We ran scalar-relativistic Hartree-Fock on an isolated pair of neutral Cu and Ir atoms (lowest electronic state found, classical scattering by the repulsive part of the potential, by centre-of-mass energy) (remark: not checked against measurements) and found that its momentum-transfer cross section (at 100 eV) is 4.34 Å², its momentum-transfer cross section (at 300 eV) is 2.79 Å², its momentum-transfer cross section (at 1000 eV) is 1.61 Å² and its momentum-transfer cross section (at 3000 eV) is 0.914 Å².

When a full inhibitor layer of imidazole (bound by imidazole + OH* → C3H3N2* + H2O) on amorphous HfO2 with 6.7 OH per 100 Å² of surface (1.19 nm² cell, 3.3 molecules per nm²) is calculated with r2SCAN+rVV10 (remark: one patch of a glass that a learned potential made; the full layer is unfavourable at 200 °C and 100 Pa), the highest occupied level of the slab (relative to vacuum) is -5.41 eV and the lowest unoccupied level of the slab (relative to vacuum) is -1.45 eV.

When the gas-phase reaction SnH3Me → SnH3 + Me is calculated with a collision-limit estimate on ωB97M(2)//PBE0-D3(BJ) (remark: not checked against measurements), the log10 of an upper bound on the high-pressure rate constant in s⁻¹ (200 °C) is -14.4, the log10 of an upper bound on the high-pressure rate constant in s⁻¹ (300 °C) is -8.8 and the log10 of an upper bound on the high-pressure rate constant in s⁻¹ (400 °C) is -4.9.

When an In atom (neighbours O at 2.13, 2.16, 2.17 and 2.37 Å; nearest metal Ga at 3.19 Å; 2.07 Å from the defect) with the most spin in its sphere at an O vacancy (charge +1; the missing O was bonded to 1 In and 2 Ga; nearest metals In at 2.1 Å, Ga at 2.1 Å, Ga at 2.8 Å, Ga at 3.2 Å and Ga at 3.3 Å) in amorphous In-Ga-Zn-O (In:Ga:Zn = 1:3:2) is calculated with LAK on r2SCAN geometries (remark: not checked against measurements; a learned potential made the glass; it may ionize in a larger cell; the isotropic part lacks core polarization; this form is never the stable one in HSE06), the isotropic ¹¹⁵In hyperfine coupling is 4731 MHz, the principal ¹¹⁵In hyperfine value (smallest in size) is 4675 MHz, the principal ¹¹⁵In hyperfine value (middle in size) is 4682 MHz and the principal ¹¹⁵In hyperfine value (largest in size) is 4837 MHz.

We ran B3LYP-D4/C-PCM with no outer waters on the HfCl4(OH)2²⁻ ion in water solution (octahedral, singlet) and found that its O-H bond length of the most positive H is 0.966 Å, its zero-point energy is 71.8 kJ/mol and its coordination number of Hf is 6.

We ran PBEsol on HSE06 geometries on a V_O-V_O pair in hexagonal lanthana (charge -2, spin 1, on the O site with 6 La at a mean 2.73 Å and the O site with 4 La at a mean 2.39 Å, about Cs symmetry, nucleus: La with 7 O at 2.32 to 2.74 Å, 6.64 Å from the atom with the most spin, mean of 2 alike) and found that its net spin on the atom (in its Voronoi cell) is 0.008 electrons.

When the aqueous cleavage of the Sn-O bond of Sn(CH3)(OH)2-OSn(OH)2CH3 (a cluster model of a tin-oxo resist) by oxalic acid (3 further explicit waters, etchant at 1 mol/L, a path on which the metal first binds the new group) is calculated with ωB97M-V/SMD//B3LYP-D4 (remark: this method missed its lab check; no saddle was found, so a constrained structure stands in for it; includes the metal's uptake of water; the metal may hold too few waters; forms with a further bridge, which can be much lower, were left out), the electronic energy of the first transition state relative to the separated reactants (Sn-O forms) is -68.7 kJ/mol.

We ran r2SCAN on a Ga atom (bonded to 5 O at 1.85 to 2.09 Å) (the lower in coupling of 2 such) in amorphous In-Ga-Zn-O (In:Ga:Zn = 1:2:1) (defect-free, quenched sample 2) (remark: such values missed their lab check; a learned potential made the glass) and found that its quadrupole coupling C_Q of ⁷¹Ga is -15.1 MHz and its field-gradient asymmetry η is 0.12.

We ran PBEsol on the band of the rock of NH2 bonded to Al (mixed with the Al-N stretch of NH2 bonded to Al; 4 modes per cell) at the reacting site before the step N-H* + Hf(NMe2)4 → N-Hf(NMe2)3* + HNMe2 on AlN(10-10) passivated with one NH2 group on every outermost Al and one H atom on every outermost N (0.9 nm² cell) (remark: not checked against measurements; less sure, as it couples to atoms that were held; rough, from few k-points) and found that its infrared intensity (per cell, summed over both in-plane directions) is 390 km/mol.

When the reaction Al(CH3CH(CH2)CH3)3F* + RhF5* → Al(CH3CH(CH2)CH3)2F* + Rh(CH3CH(CH2)CH3)F5* on Al/Rh-terminated RhAl(110) is calculated with harmonic transition-state theory on r2SCAN+rVV10//rev-vdW-DF2 (remark: the same calculation in rev-vdW-DF2 missed its lab check on barriers; a lower path, on which other bonds change too, may exist; only an estimate, as no saddle converged; a reactant or product has no intact minimum), the log10 of the forward rate constant in s⁻¹ (200 °C, per site at unit coverages) is -8.7, the log10 of the forward rate constant in s⁻¹ (300 °C, per site at unit coverages) is -5.2 and the log10 of the forward rate constant in s⁻¹ (400 °C, per site at unit coverages) is -2.7.

We ran r2SCAN on an O atom (bonded to 4 In; 3.02 Å from the defect) at an O vacancy (charge +2; the missing O was bonded to 4 In and 1 Zn; nearest metals Zn at 2.2 Å, In at 2.5 Å, In at 2.6 Å, In at 2.7 Å and In at 2.8 Å) in amorphous indium zinc oxide with an atomic In:Zn ratio of 5:1 (remark: not checked against measurements; a learned potential made the glass; without the cell's charged background, about 0.2 eV higher per unit of positive charge; with the core hole its sign may differ) and found that its initial-state O 1s binding-energy shift (relative to its element's mean in the defect-free film) is 0.62 eV and its initial-state O 1s binding-energy shift (relative to the same atom without the defect) is 0.29 eV.

When the reaction Rh(CH3C(O)CHC(CH2)O)(cod)* → Rh(cod)* + CH3C(O)CHC(CH2)O* on Rh(111) (cod: 1,5-cyclooctadiene) is calculated with r2SCAN+rVV10//rev-vdW-DF2 (remark: the same calculation in rev-vdW-DF2 missed its lab check; the slab's lower magnetic state isn't used), the activation barrier from the adsorbed reactant is 0.43 eV.

We ran optB88-vdW//r2SCAN+rVV10 on the reaction CoCp2 → C10H9Co* + H* (by C-H scission; CoCp2 = bis(cyclopentadienyl)cobalt) at a full inhibitor layer of (dimethylamino)trimethylsilane (bound by SiMe3(NMe2) → SiC5H14N* + ½ H2; 2.0 per nm²) on clean Co(0001) (1.47 nm² cell) (remark: not checked against measurements; the inhibitors move aside, over an unknown barrier) and found that its transition-state energy (relative to the separated reactants) is -0.44 eV and its shift of the transition-state energy by the inhibitor (inhibited less uninhibited surface, each at its best site) is 0.58 eV.

When the Si(SiH3)3–F + H3PO4 reaction in water (Si–F cleavage, cluster model of Si following a halogen etch) (3 further explicit waters, etchant at 1 mol/L, associative path) is calculated with ωB97M-V/SMD//B3LYP-D4 (remark: this method missed its lab check), the gas-phase electronic part of the Gibbs energy barrier at 25 °C is -67.1 kJ/mol, the continuum solvation part of the Gibbs energy barrier at 25 °C is 64.0 kJ/mol, the zero-point part of the Gibbs energy barrier at 25 °C is 4.8 kJ/mol, the thermal enthalpy part of the Gibbs energy barrier at 25 °C is -2.4 kJ/mol and the entropic (-TΔS) part of the Gibbs energy barrier at 25 °C is 62.0 kJ/mol.

We ran r2SCAN on Zr–vacancy pair on the Si sublattice in ZrSi2 (zirconium disilicide) (Cmcm) (remark: not checked against measurements) and found that its migration volume (along c) is 5.8 Å³, its Vineyard attempt frequency (along c) is 35 THz and its magnitude of the saddle's imaginary frequency (along c) is 3.7 THz.

When the point defect Co_Zn in wurtzite zinc oxide (P63mc) (charge 0, spin 3/2, about C3v symmetry) is calculated with r2SCAN on HSE06 geometries, the net spin on all the Co atoms is 2.65 electrons, the net spin on all the O atoms is 0.32 electrons and the net spin on all the Zn atoms is 0.03 electrons.

When the point defect P_In in ZnInGaO4 (indium gallium zinc oxide) (R3m) (ordered model, charge +2, no free-carrier scattering, 1e20 defects/cm³, averaged over directions) is calculated with HSE06 (partly with r2SCAN force constants) + T-matrix and Boltzmann transport (remark: the same calculation in r2SCAN missed its lab check on dopants that give free carriers; the defect's scattering is probably a little low; the real, disordered material conducts heat much less well), the lattice thermal conductivity at 300 K (free paths limited by boundaries to 20 nm) is 4.83 W/(m K), the lattice thermal conductivity at 300 K (free paths limited by boundaries to 100 nm) is 8.07 W/(m K) and the lattice thermal conductivity at 300 K (free paths limited by boundaries to 1000 nm) is 13.6 W/(m K).

When a Si atom (bonded to 3 O at 1.59 to 1.62 Å and 1 Cl at 2.14 Å; bonded to the added Cl; 0.3 Å into the amorphous SiO2 from the interface) at an O vacancy with added Cl (charge +1; 0.6 Å into the amorphous InGaZnO4 from the interface) in a stack of all-amorphous SiO2-on-InGaZnO4 stack is calculated with PBEsol ΔSCF on HSE06 geometries (remark: atoms' shifts narrowly missed their lab check; one small model of the interface; includes a wider rearrangement of the stack; the frozen core made Si's shifts 12% too large in test molecules), the core-level Si 2p binding-energy shift (relative to the same atom without the defect) is 0.61 eV, the initial-state part of the Si 2p shift (relative to the same atom without the defect) is 0.70 eV and the final-state (screening) part of the Si 2p shift (relative to the same atom without the defect) is -0.09 eV.

When the gas-phase dissociative electron attachment e⁻ + SiMe2(OSiMe3)2 → SiMe2(OSiMe3) + OSiMe3⁻ (parent molecule: octamethyltrisiloxane) is calculated with PBE0-D3(BJ)//ωB97X-D3(BJ) (remark: not checked against measurements), the thermochemical threshold energy at 0 K is 3.06 eV.

We ran ωB97M-V//ωB97X-D3(BJ) on the gas-phase dissociative ionization e⁻ + AlF3(OMe2) → AlF2(OMe2) + F⁺ + 2 e⁻ (remark: not checked against measurements) and found that its thermochemical threshold energy at 0 K is 24.62 eV.

When HfCl4 adsorbed on a full inhibitor layer of butanoic acid (bound by nPrCOOH → C4H7O* + O* + ½ H2; 4.0 per nm²) on clean W(110) (1.48 nm² cell) is calculated with transition-state theory on rev-vdW-DF2//r2SCAN+rVV10 (remark: not checked against measurements; with estimated vibrations), the Arrhenius activation energy of molecular desorption (250 °C) is 0.80 eV, the log10 of the rate constant of molecular desorption in s⁻¹ (150 °C) is 8.2, the log10 of the rate constant of molecular desorption in s⁻¹ (250 °C) is 10.1 and the log10 of the rate constant of molecular desorption in s⁻¹ (350 °C) is 11.3.

We ran DD-r2SCAN on a H_i-B_Si pair in HfSiO4 (hafnium silicate) (I41/amd) (in its lowest form at each charge) (remark: not checked against measurements) and found that its transition level above valence band (+1/0) is 1.38 eV, its pressure coefficient of the transition level's height above the valence band (+1/0) is 5 meV/GPa and its pressure coefficient of the transition level's depth below the conduction band (+1/0) is 19 meV/GPa.

We ran r2SCAN+rVV10 on the initially bare (100) surface of MgO after replacing 5.7 O per nm² with 2 F each (1.41 nm² cell) (remark: a rebuilt layer, which a real surface needn't reach) and found that its mean Bader charge before the modification (lifted surface Mg bonded to 4 F of the added atoms) is 1.74 e and its mean Bader charge after the modification (lifted surface Mg bonded to 4 F of the added atoms) is 1.77 e.

When a surface Si atom (bonded to 4 O, and to O of the adsorbate; 1.5 Å below the adsorbate-free surface's top heavy atom) beside intact adsorbed acetone on dried a-SiO2 with strained, exposed Si atoms and 1.4 free OH groups per nm² (coverage 0.69 per nm²) is calculated with r2SCAN on r2SCAN+rVV10 geometries (remark: one small patch, and a learned potential made the glass; the surface is metastable, as it has a lower form; at best metastable, as a reacted form is lower), the Bader charge of Si (ground state) is 3.23 e and the Bader charge of Si (with the core hole, counting its charge) is 3.35 e.